Computed values

| formula | system | method | remark | core-level Ga 2p3/2 binding energy (from the vacuum level of the adsorbate-free surface, calibrated to one measured line) [eV] |
|---|---|---|---|---|
| SiO2(101) (α-cristobalite, single SiOH: 4.9 nm⁻²) | Ga atom (bonded to 3 N, and to O of the surface) of intact adsorbed Ga(NMe2)3, coverage 0.61 per nm² | HSE06 ΔSCF on r2SCAN+rVV10 geometries | its lab check passed, but had no case like this; its calibration, in a metal, may not carry over; at best metastable, as a reacted form is lower | 1123.26 |